RbBa2PuI8 (space group P2/m) by r2SCAN+U => absolute local spin moment on Pu including SOC 4.77 μ_B, net μ_spin (SOC) 4.87 μB per formula unit
hexagonal Sc6Sn2As (space group P-62m, #189) by DFT-r2SCAN => 3d orbital population per Sc atom (occupied states) 1.9, centre of gravity of the occupied Sc 3d states with respect to the Fermi energy -1.49 eV, 5s orbital population per Sn atom (occupied states) 1.4, centre of gravity of the occupied Sn 5s states with respect to the Fermi energy -7.80 eV, 5p orbital population per Sn atom (occupied states) 3.4, centre of gravity of the occupied Sn 5p states with respect to the Fermi energy -2.43 eV